Computed values

1. SmCo2In (space group #51): DFT (r2SCAN) (remark: has imaginary modes; without LO-TO splitting) ω_max(Γ) 252 cm^-1
2. Na2Tm2B2TeO10 (space group #14): DFT (r2SCAN) (remark: without LO-TO splitting) ω_max(Γ) 1381 cm^-1
3. LiMnO4·3H2O (space group #186): r2SCAN+rVV10 (remark: without LO-TO splitting) ω_max(Γ) 3640 cm^-1
4. BaYCo4O7 (space group Cmc21): r2SCAN+U (remark: has imaginary modes; without LO-TO splitting) ω_max(Γ) 649 cm^-1
5. KAg2AsO4 (space group #121): DFT (r2SCAN) (remark: has imaginary modes; without LO-TO splitting) ω_max(Γ) 772 cm^-1
6. Y4C7 (space group #14): DFT (r2SCAN) (remark: without LO-TO splitting) ω_max(Γ) 1799 cm^-1
7. K2MgCl4 (space group I4/mmm): r2SCAN+rVV10 (remark: without LO-TO splitting) ω_max(Γ) 326 cm^-1
8. BaMg2Al2N4 (space group #8): DFT (r2SCAN) (remark: without LO-TO splitting) ω_max(Γ) 737 cm^-1
9. La5Sn3 (space group #193): DFT (r2SCAN) (remark: without LO-TO splitting) ω_max(Γ) 138 cm^-1
10. Sc2Fe3Si (space group #194): DFT (r2SCAN) (remark: without LO-TO splitting) ω_max(Γ) 362 cm^-1
11. Zn2SnGeN4 (space group #82): DFT (r2SCAN) (remark: without LO-TO splitting) ω_max(Γ) 720 cm^-1
12. CoMnO4 (space group #26): r2SCAN+U+rVV10 (remark: without LO-TO splitting) ω_max(Γ) 636 cm^-1
13. CsBiSiS4 (space group #14): r2SCAN+rVV10 (remark: without LO-TO splitting) ω_max(Γ) 568 cm^-1
14. YBiCu2O2Se2 (space group #99): DFT (r2SCAN) (remark: without LO-TO splitting) ω_max(Γ) 478 cm^-1
15. Ag3AuS2 (space group #155): DFT (r2SCAN) (remark: without LO-TO splitting) ω_max(Γ) 341 cm^-1
16. ZnAu2SiTe4 (space group I-42m): r2SCAN+rVV10 (remark: has imaginary modes; without LO-TO splitting) ω_max(Γ) 332 cm^-1
17. Ca2FeN2 (space group #12): DFT (r2SCAN) (remark: without LO-TO splitting) ω_max(Γ) 649 cm^-1
18. Sr3LaZnRuO8 (space group #38): DFT (r2SCAN) (remark: has imaginary modes; without LO-TO splitting) ω_max(Γ) 771 cm^-1
19. Sr2Mg(BO3)2 (space group #12): DFT (r2SCAN) (remark: without LO-TO splitting) ω_max(Γ) 1272 cm^-1
20. NH4BAsO4F (space group Cc): r2SCAN+rVV10 (remark: without LO-TO splitting) ω_max(Γ) 3496 cm^-1
21. AgPtF5 (space group C2/c): DFT (r2SCAN) (remark: without LO-TO splitting) ω_max(Γ) 582 cm^-1
22. D03 Fe3Ge: DFT (r2SCAN) (remark: has imaginary modes; without LO-TO splitting) ω_max(Γ) 282 cm^-1
23. NaCaAlF6·H2O (space group P21/c): DFT (r2SCAN) (remark: without LO-TO splitting) ω_max(Γ) 3660 cm^-1
24. Ca2In2S5 (space group #164): r2SCAN+rVV10 (remark: without LO-TO splitting) ω_max(Γ) 421 cm^-1